{"compound": "H at the coincidence interface of Ru(0001) with Ti-terminated TiN(111)", "system": "one solute atom per 1.01 nm², matched at 16:13 surface cells, rotated by 13.9°, TiN strained by 0.3% and 0.3%", "method": "DFT-r2SCAN", "remark": "not checked against measurements; an idealized interface, with no sites tried inside the TiN", "segregation energy from an interstitial site in bulk Ru (negative if bound) (most stable site) [eV]": -0.52}
{"compound": "N atom at the [1-100]-axis symmetric tilt grain boundary on the (11-21) plane of hcp Ru", "system": "Γ = 1/0.84 atoms/nm²", "method": "DFT-PBEsol", "remark": "the same calculation in r2SCAN missed its lab check", "segregation energy from an interstitial site in bulk Ru (negative if bound) (most stable site) [eV]": -0.53}
{"compound": "C segregated to the coincidence interface between Ru(0001) and Ta-terminated TaN(0001) in the WC structure", "system": "one solute atom per 1.01 nm², with TaN strained 2.2% and 2.2% to fit a 16:13 surface-cell match at 13.9° rotation", "method": "RPBE", "remark": "not checked against measurements; an idealized interface, with no sites tried inside the TaN", "segregation energy from an interstitial site in bulk Ru (negative if bound) (most stable site) [eV]": -2.11}